Simulation summary

We ran GGA-PBEsol on HfZr$_5$Si$_3$ (No. 38) and found that its E$_f$ is -0.8 eV per atom.

We ran SCAN+rVV10 on the (010) face of ScNiGe (No. 62) (4.0 Å film) (remark: doubtful: it includes the strain energy of another functional's geometry) and found that its E$_{surf}$ is 2.0 J/m^2.

When the (311) face of Ir (iridium) (10.4 Å film) is calculated with HSE03, the work function Φ is 5.3 eV. Measurements on Ir (A1 (fcc), Fm-3m) find a work function of 5.03 eV (thermionic emission).

We ran HSE on the (110) face of TiMoC (No. 109) (4.5 Å film) (remark: doubtful: it includes the strain energy of another functional's geometry) and found that its E$_{surf}$ is 2.9 J/m^2.

When the (110) face of La$_4$Pd$_2$Sn$_5$ (No. 12) (12.9 Å film) is calculated with SOGGA (remark: doubtful: it includes the strain energy of another functional's geometry), the E$_{surf}$ is 1.2 J/m^2.

When Hf$_2$ZrS$_3$Se$_3$ (No. 157) is calculated with r²SCAN+D3(BJ), the effective mass of electrons is 0.60 m_e.

When the (110) face of Pt$_2$Au (No. 139) (4.0 Å film) is calculated with GGA-PBEsol, the electronic DOS in a window of about ±0.2 eV centered on the Fermi energy is 1.798 states/eV per atom.

We ran r²SCAN+rVV10 on the point defect La$_{Ti}$ in anatase (titanium(IV) oxide) (1 in 10) and found that its substitution energy is 3.8 eV.

When the point defect Fe$_{Pd}$ in Na$_2$PdH$_4$ (No. 139) (1 in 4) is calculated with GW (G0W0@HSE06), the computed width of the largest electronic gap close to E$_F$ is 1.917 eV and the computed HOMO-LUMO energy gap ΔE$_{HL}$ is 1.917 eV.

We ran GGA-PBEsol on the (101) surface of Ba2La4Sb3O2 (I4/mmm) (4.8 Å film) and found that its E$_{surf}$ is 0.7 J/m^2.

When HfCoGe (No. 189) is calculated with r²SCAN, the magnetic moment is 0.4 μB/atom.

When the (11$\bar{2}$0) face of In$_2$AlN$_3$ (No. 164) (4.7 Å film) is calculated with r²SCAN+D4, the E$_{surf}$ is 2.3 J/m^2.

We ran GGA-PBEsol on Hf$_5$S$_8$ (No. 166) and found that its electronic DOS in a window of about ±0.4 eV centered on the Fermi energy is 0.315 states/eV per atom.

We ran HSE on the point defect Mo$_{i}$ (q = 0) in WMoS$_3$Te (No. 160) (24-atom cell, from the pure elements) (remark: doubtful: it includes the strain energy of another functional's geometry) and found that its defect formation enthalpy ΔH$_f$ is 3.6 eV.

We ran GGA-PBEsol on vanadium at the Nb position (7-fold site) in Nb$_3$B$_4$ (No. 12) (1 in 15) and found that its electronic DOS in a window of about ±0.4 eV centered on the Fermi energy is 0.308 states/eV per atom.

When Mg$_2$AuAg (No. 225) is calculated with GGA-PBEsol, the computed VBM–CBM gap is 0.0 eV.